At the a dielectric-dependent hybrid + SOC level, the β-Al0.25In0.25Ga1.5O3/β-Al1.5In0.25Ga0.25O3 interface, pseudomorphic on β-Al1.5In0.25Ga0.25O3(010) shows an electron barrier from the first layer into the second of 1.018 eV, a calculated first layer's gap of 5.077 eV and a calculated second layer's gap of 6.358 eV.

At the r2SCAN+rVV10 with HSE06 band edges level, a hexagonal chromium aluminum carbide (0001) contact on calcium ferrite-type strontium indate (001) (remark: this method failed a lab check: a barrier's change between two metals on one substrate) shows an electron barrier of -0.03 eV and a hole barrier of 3.52 eV.

According to r2SCAN with HSE06 band edges, crystalline Nb3YN4 on amorphous ZrO2 with 4.5 O/nm² between them (remark: a learned potential made the glass; doubtful) has a hole barrier of 3.48 eV.

At the r2SCAN+rVV10 level, tetragonal palladium(II) selenide (001) on top of cubic lithium chloride (100) shows a work of separation of 0.52 J/m², a shortest distance across of 2.45 Å and an interface dipole of 0.63 eV.